DFT results

alpha-quartz SiO2 [P3221], Mg on Si's site next to Sn on Si's site, charge -2, atom: O with 1 Sn at 1.87 Å and 1 Mg at 1.93 Å, 1.9 Å from the defect by r2SCAN ΔSCF (remark: such values missed their lab check) => core-level O 1s binding-energy shift (relative to the perfect crystal) -4.43 eV, initial-state part of the O 1s shift (relative to the perfect crystal) -3.25 eV, final-state (screening) part of the O 1s shift (relative to the perfect crystal) -1.18 eV
clean α-Al₂O₃(0001) surface, O atom (bonded to H and C, and to Al of the surface) of intact adsorbed iPrOH, surface coverage 0.73 nm⁻² by HSE06 ΔSCF on r2SCAN+rVV10 geometries (remark: not checked against measurements) => core-level O 1s binding-energy shift (relative to O bonded to H and C in gaseous iPrOH) 1.29 eV
hydroxylated anatase TiO₂(001) slab with 4.7 terminally bound OH per nm² of surface, O atom (in Cl2HOTi; bonded to H and Ti, and to Ti of the surface) of the adsorbed product of the step O-TiCl3* + H2O → O-TiCl2(OH)* + HCl (earlier: TiCl4 binds at O-H and loses Cl as HCl), surface coverage 0.78 nm⁻² by r2SCAN ΔSCF on r2SCAN+rVV10 geometries (remark: not checked against measurements; the real surface's full reconstruction is left out; the product may have lower forms) => core-level O 1s binding-energy shift (relative to O bonded to 2 H in gaseous H2O) -2.29 eV, initial-state part of the O 1s shift (relative to O bonded to 2 H in gaseous H2O) 1.29 eV, final-state (screening) part of the O 1s shift (relative to O bonded to 2 H in gaseous H2O) -3.58 eV
amorphous HfO₂ film on amorphous Al₂O₃, O atom (bonded to 1 Al at 1.84 Å and 3 Hf at 2.07 to 2.46 Å; 0.5 Å into the amorphous HfO2 from the interface) in a stack by PBEsol ΔSCF on HSE06 geometries (remark: atoms' shifts narrowly missed their lab check; one small model of the interface) => core-level O 1s binding-energy shift (relative to the mean line inside the amorphous HfO2) 0.56 eV, initial-state part of the O 1s shift (relative to the mean line inside the amorphous HfO2) 0.23 eV, final-state (screening) part of the O 1s shift (relative to the mean line inside the amorphous HfO2) 0.33 eV
amorphous InGaZnO₄, O atom (neighbours Zn at 1.94 Å (which has 4 O), Zn at 2.04 Å (4 O), In at 2.16 Å (5 O), In at 2.17 Å (6 O); 3.98 Å from the defect) at an O vacancy (charge 0; the missing O was bonded to 1 In, 1 Ga and 1 Zn; nearest metals Zn at 1.6 Å, Ga at 1.9 Å, In at 1.9 Å, Ga at 2.6 Å and Ga at 3.0 Å) by r2SCAN ΔSCF (remark: not checked against measurements; a learned potential made the glass) => core-level O 1s binding-energy shift (relative to its element's mean in the defect-free film) -0.76 eV
β-Ga₂O₃ (010) surface without adsorbates, O atom (in ClMoO2; bonded to Mo) of the adsorbed product of the step MoO2Cl2 → MoO2Cl* + Cl*, surface coverage 0.73 nm⁻² by HSE06 ΔSCF on r2SCAN+rVV10 geometries (remark: not checked against measurements; the surface is metastable, as it has a lower form; the product may have lower forms; less sure, as electrons probably drifted into a level that the hole pulls down) => core-level O 1s binding-energy shift (relative to O bonded to Mo in gaseous MoO2Cl2) -0.90 eV
a-InGaZnO (In:Ga:Zn = 3:1:2), O atom (of a hydroxyl; neighbours Zn at 2.00 Å (which has 4 O), In at 2.21 Å (5 O), In at 2.27 Å (6 O); H at 0.971 Å; 0.97 Å from the defect) at interstitial H (charge +1; as a hydroxyl; nearest metals Zn at 2.2 Å, Ga at 2.5 Å, In at 2.6 Å, In at 2.9 Å and In at 2.9 Å) by r2SCAN ΔSCF (remark: a learned potential made the glass; without the cell's charged background, about 0.2 eV higher per unit of positive charge) => core-level O 1s binding-energy shift (relative to its element's mean in the defect-free film) 1.67 eV
amorphous HfO₂ film on amorphous SiO₂, O atom (bonded to 1 Si at 1.62 Å and 2 Hf at 2.13 to 2.32 Å; 2.4 Å from the defect's centre; 1.0 Å into the amorphous HfO2 from the interface) at an O vacancy (charge 0; 2.7 Å into the amorphous HfO2 from the interface) in a stack by r2SCAN ΔSCF on HSE06 geometries (remark: atoms' shifts narrowly missed their lab check; one small model of the interface) => core-level O 1s binding-energy shift (relative to the mean line inside the amorphous HfO2 without the defect) 0.82 eV
a-InGaZnO (In:Ga:Zn = 5:1:6), O atom (of a hydroxyl; neighbours Zn at 1.98 Å (which has 3 O), In at 2.21 Å (6 O), In at 2.23 Å (6 O); H at 1.015 Å; 1.01 Å from the defect) at an O vacancy holding two H (charge +2; as one H on metal and a hydroxyl; the missing O was bonded to 1 In, 1 Ga and 1 Zn; nearest metals Zn at 1.7 Å, Ga at 2.0 Å, In at 2.8 Å, Zn at 3.3 Å and Zn at 3.3 Å) by HSE06 ΔSCF on r2SCAN geometries (remark: a learned potential made the glass; without the cell's charged background, about 0.2 eV higher per unit of positive charge) => core-level O 1s binding-energy shift (relative to its element's mean in the defect-free film) 1.47 eV
gallium zinc oxide (amorphous, 1 Ga per 5 Zn), O atom (neighbours Ga at 1.84 Å (which has 3 O), Zn at 1.98 Å (4 O), Zn at 2.01 Å (4 O), Zn at 2.26 Å (5 O); 2.86 Å from the defect) at an O vacancy (charge 0; the missing O was bonded to 2 Ga and 1 Zn; nearest metals Ga at 1.4 Å, Ga at 1.6 Å, Zn at 1.7 Å, Zn at 3.3 Å and Zn at 3.4 Å) by LAK ΔSCF on r2SCAN geometries (remark: not checked against measurements; a learned potential made the glass) => core-level O 1s binding-energy shift (relative to its element's mean in the defect-free film) -0.24 eV
amorphous In-Ga oxide (In:Ga = 3:1), O atom (neighbours Ga at 1.85 Å (which has 5 O), Ga at 1.92 Å (5 O), In at 2.19 Å (6 O)), defect-free, quenched sample 4 by HSE06 ΔSCF on r2SCAN geometries (remark: not checked against measurements; a learned potential made the glass) => core-level O 1s binding-energy shift (relative to its element's mean in the defect-free film) -0.55 eV
clean Ir(111), O atom (in C4CrO4; bonded to C; O-C 1.17 Å) of reacted Cr(CO)6 (split into C4CrO4 (on Ir) and 2 × CO (on Ir)), surface coverage 0.98 nm⁻² by RPBE ΔSCF on r2SCAN+rVV10 geometries (remark: not checked against measurements; other products may be lower) => core-level O 1s binding-energy shift (relative to O bonded to C in gaseous Cr(CO)6, after adding the adsorbate-free surface's work function) -3.57 eV
indium zinc oxide (amorphous, 1 In per 1 Zn), O atom (neighbours Zn at 1.91 Å (which has 4 O), Zn at 1.97 Å (3 O), In at 2.18 Å (5 O), In at 2.48 Å (6 O); 3.02 Å from the defect) at interstitial H (charge -1; as H on metal; nearest metals Zn at 1.6 Å, Zn at 1.8 Å, In at 2.6 Å, In at 2.8 Å and Zn at 3.2 Å) by HSE06 ΔSCF on r2SCAN geometries (remark: not checked against measurements; a learned potential made the glass; usually not the lowest form at this charge; includes a lasting rearrangement of the glass; without the cell's charged background, about 0.2 eV higher per unit of positive charge) => core-level O 1s binding-energy shift (relative to its element's mean in the defect-free film) 0.13 eV
amorphous In-Ga oxide (In:Ga = 1:1), O atom (neighbours Ga at 1.82 Å (which has 4 O), In at 2.11 Å (6 O), In at 2.14 Å (5 O); 3.94 Å from the defect) at interstitial H (charge -1; as H on metal; nearest metals In at 1.8 Å, Ga at 2.3 Å, Ga at 2.9 Å, In at 3.0 Å and Ga at 3.2 Å) by r2SCAN ΔSCF (remark: not checked against measurements; a learned potential made the glass; usually not the lowest form at this charge; without the cell's charged background, about 0.2 eV higher per unit of positive charge) => core-level O 1s binding-energy shift (relative to its element's mean in the defect-free film) -0.28 eV
clean Ge(100)-p(2×2) with buckled dimers, O atom (in CO; bonded to C) of reacted Mo(CO)6 (split into C5MoO5 (on Ge) and CO (on Ge)), surface coverage 0.78 nm⁻² by PBEsol ΔSCF on r2SCAN+rVV10 geometries (remark: not checked against measurements; other products may be lower; less sure, as electrons probably drifted into a level that the hole pulls down) => core-level O 1s binding-energy shift (relative to O bonded to C in gaseous hexacarbonylmolybdenum) -1.61 eV
clean m-HfO₂(001), O atom (bonded to H and C, and to 2 Hf of the surface; donating an H bond to O) of intact adsorbed MeOH, surface coverage 0.95 nm⁻² by PBEsol ΔSCF on r2SCAN+rVV10 geometries (remark: not checked against measurements; the surface is metastable, as it has a lower form; at best metastable, as a reacted form is lower) => core-level O 1s binding-energy shift (relative to O bonded to H and C in gaseous MeOH) 0.23 eV
SiO₂/Si(110) interface, O atom (bonded to 2 Si at 1.62 Å with an angle of 149°; 1.6 Å from the defect's centre; 1.8 Å into the amorphous SiO2 from the interface) at a Si dangling bond (backed by two O and one Si) (charge 0; spin moment 1 μB; 1.4 Å into the amorphous SiO2 from the interface) in a stack by HSE06 ΔSCF (remark: atoms' shifts narrowly missed their lab check; one small model of the interface; the mean of any spin-split line) => core-level O 1s binding-energy shift (relative to the mean line inside the amorphous SiO2 without the defect) -0.80 eV
a-InGaZnO (In:Ga:Zn = 2:1:1), O atom (neighbours Ga at 1.86 Å (which has 4 O), Ga at 1.98 Å (5 O), In at 2.19 Å (6 O)), quenched structure 6, no defects by HSE06 ΔSCF on r2SCAN geometries (remark: not checked against measurements; a learned potential made the glass) => core-level O 1s binding-energy shift (relative to its element's mean in the defect-free film) 0.12 eV
SiO2 on Si0.75Ge0.25(001) strained to Si, O atom (bonded to 2 Si at 1.64 Å with an angle of 133°; 2.3 Å from the defect's centre; 0.4 Å into the amorphous SiO2 from the interface) at a regular Si-Si bond (charge 0; 1.4 Å into the Si0.75Ge0.25 from the interface) in a stack by r2SCAN ΔSCF on HSE06 geometries (remark: atoms' shifts narrowly missed their lab check; one small model of the interface; the alloy is an ordered stand-in; atoms move off their sites) => core-level O 1s binding-energy shift (relative to the same atom without the defect) 0.64 eV
amorphous In-Ga-Zn oxide (In:Ga:Zn = 2:3:1), O atom (of a hydroxyl; neighbours Ga at 2.00 Å (which has 4 O), In at 2.28 Å (5 O), Zn at 2.37 Å (5 O); H at 0.974 Å; 0.97 Å from the defect) at interstitial H (charge +1; as a hydroxyl; nearest metals Ga at 2.4 Å, Zn at 2.8 Å, In at 2.8 Å, In at 3.4 Å and In at 3.5 Å) by LAK ΔSCF on r2SCAN geometries (remark: a learned potential made the glass; without the cell's charged background, about 0.2 eV higher per unit of positive charge) => core-level O 1s binding-energy shift (relative to its element's mean in the defect-free film) 2.20 eV
a-InGaZnO (In:Ga:Zn = 3:1:1), O atom (neighbours Ga at 2.01 Å (which has 5 O), In at 2.20 Å (5 O), In at 2.20 Å (5 O), In at 2.27 Å (5 O)), quenched structure 3, no defects by LAK ΔSCF on r2SCAN geometries (remark: not checked against measurements; a learned potential made the glass) => core-level O 1s binding-energy shift (relative to its element's mean in the defect-free film) -0.07 eV
amorphous Al2O3 on amorphous In3GaZn2O8, O atom (bonded to 1 H at 1.00 Å, 1 Ga at 1.87 Å and 1 Zn at 1.97 Å; bonded to the added H; 2.5 Å into the amorphous In3GaZn2O8 from the interface) at an O vacancy with added 2 H (charge +4; 0.3 Å into the amorphous In3GaZn2O8 from the interface) in a stack by PBEsol ΔSCF on HSE06 geometries (remark: atoms' shifts narrowly missed their lab check; one small model of the interface; includes a wider rearrangement of the stack; the passivant doesn't stay bonded at the defect; a lower structure may be missing) => core-level O 1s binding-energy shift (relative to the same atom without the defect) 1.82 eV, initial-state part of the O 1s shift (relative to the same atom without the defect) 0.98 eV, final-state (screening) part of the O 1s shift (relative to the same atom without the defect) 0.84 eV
Al₂O₃/SiO₂/Si(001), O atom (bonded to 2 Si at 1.58 to 1.60 Å with an angle of 134°; 0.3 Å into the amorphous Al2O3 from the SiO2/Al2O3 interface nearest the channel's upper face) in a stack by r2SCAN ΔSCF on HSE06 geometries (remark: atoms' shifts narrowly missed their lab check; one small model of the interface; includes this model's interface dipole) => core-level O 1s binding-energy shift (relative to the mean line inside the amorphous SiO2 on the channel's upper face) 0.64 eV
bare (001) surface of C54-TiSi₂, O atom (bonded to N, and to Ti of the surface) of intact adsorbed NO, surface coverage 0.64 nm⁻² by RPBE ΔSCF on r2SCAN+rVV10 geometries (remark: not checked against measurements; the thin slab distorts; the surface is metastable, as it has a lower form; at best metastable, as a reacted form is lower) => core-level O 1s binding-energy shift (relative to O bonded to 2 H in gaseous H2O, after adding the adsorbate-free surface's work function) -5.36 eV
(-111)-oriented monoclinic ZrO₂ after surface hydroxylation (4.5 × 10¹⁴ OH/cm² in bridging sites), O atom (in C5H6OZr; bonded to H and Zr, and to Zr of the surface) of the adsorbed product of the step (O)2Zr(C5H5)(NMe2)* + H2O → (O)2Zr(C5H5)(OH)* + HNMe2 (earlier: ZrCp(NMe2)3 binds at O-H and loses NMe2 as HNMe2, then the grafted group loses NMe2 as HNMe2 to another O-H), surface coverage 0.75 nm⁻² by PBEsol ΔSCF on r2SCAN+rVV10 geometries (remark: not checked against measurements; the product may have lower forms) => core-level O 1s binding-energy shift (relative to O bonded to 2 H in gaseous H2O) -4.03 eV
a-InGaZnO (In:Ga:Zn = 4:2:3), O atom (neighbours Ga at 1.89 Å (which has 5 O), Zn at 2.08 Å (5 O), In at 2.10 Å (6 O), In at 2.26 Å (6 O)), quenched structure 4, no defects by LAK ΔSCF on r2SCAN geometries (remark: not checked against measurements; a learned potential made the glass) => core-level O 1s binding-energy shift (relative to its element's mean in the defect-free film) -0.44 eV
indium zinc oxide (amorphous, 1 In per 3 Zn), O atom (neighbours Zn at 1.94 Å (which has 4 O), Zn at 1.96 Å (3 O), Zn at 2.16 Å (5 O), In at 2.27 Å (6 O); 2.52 Å from the defect) at an O vacancy (charge +2; the missing O was bonded to 1 In and 3 Zn; nearest metals Zn at 2.1 Å, In at 2.2 Å, Zn at 2.3 Å, Zn at 2.4 Å and In at 3.4 Å) by HSE06 ΔSCF on r2SCAN geometries (remark: not checked against measurements; a learned potential made the glass; includes a lasting rearrangement of the glass; without the cell's charged background, about 0.2 eV higher per unit of positive charge) => core-level O 1s binding-energy shift (relative to its element's mean in the defect-free film) 0.08 eV
a-InGaZnO (In:Ga:Zn = 1:2:1), O atom (of a hydroxyl; neighbours Ga at 1.87 Å (which has 4 O), In at 2.13 Å (5 O); H at 1.001 Å; 1.0 Å from the defect) at interstitial H (charge +1; as a hydroxyl; nearest metals In at 2.5 Å, Ga at 2.5 Å, In at 2.6 Å, Ga at 3.0 Å and Ga at 3.0 Å) by r2SCAN ΔSCF (remark: a learned potential made the glass; includes a lasting rearrangement of the glass; without the cell's charged background, about 0.2 eV higher per unit of positive charge) => core-level O 1s binding-energy shift (relative to its element's mean in the defect-free film) 1.27 eV
wurtzite GaN [P63mc], O on N's site next to a vacancy of N, charge 0, atom: O with 4 Ga at 1.93 to 2.20 Å, part of the defect by PBEsol ΔSCF on r2SCAN geometries (remark: such values missed their lab check) => core-level O 1s binding-energy shift (relative to O on N's site at charge +1) -1.03 eV
a-InGaZnO (In:Ga:Zn = 1:1:4), O atom (of a hydroxyl; neighbours Zn at 2.16 Å (which has 5 O), In at 2.20 Å (6 O), In at 2.26 Å (6 O); H at 0.977 Å; 0.98 Å from the defect) at interstitial H (charge +1; as a hydroxyl; nearest metals Zn at 2.5 Å, Zn at 2.5 Å, In at 2.6 Å, Zn at 2.7 Å and In at 2.7 Å) by HSE06 ΔSCF on r2SCAN geometries (remark: a learned potential made the glass; includes a lasting rearrangement of the glass; without the cell's charged background, about 0.2 eV higher per unit of positive charge) => core-level O 1s binding-energy shift (relative to its element's mean in the defect-free film) 1.48 eV
amorphous ZrO2 between TiN(001) electrodes with 5.2 more O per nm², O atom (bonded to 3 Zr at 2.08 to 2.22 Å; 4.0 Å into the amorphous ZrO2 from the electrode's outer plane) in a stack by r2SCAN ΔSCF (remark: atoms' shifts narrowly missed their lab check; one small model of the interface; the shift's zero is unsure by a few tenths of an eV) => core-level O 1s binding-energy shift (relative to the mean line 3 to 5.5 Å from the metal in the amorphous ZrO2) -0.29 eV
a-InGaZnO (In:Ga:Zn = 1:3:2), O atom (neighbours Ga at 1.91 Å (which has 5 O), Zn at 1.94 Å (4 O), Zn at 2.07 Å (4 O), Zn at 2.22 Å (4 O); 3.93 Å from the defect) at an O vacancy (charge 0; the missing O was bonded to 3 In and 1 Ga; nearest metals Ga at 1.7 Å, In at 2.2 Å, In at 2.5 Å, In at 2.6 Å and Zn at 3.1 Å) by HSE06 ΔSCF on r2SCAN geometries (remark: not checked against measurements; a learned potential made the glass) => core-level O 1s binding-energy shift (relative to its element's mean in the defect-free film) 0.22 eV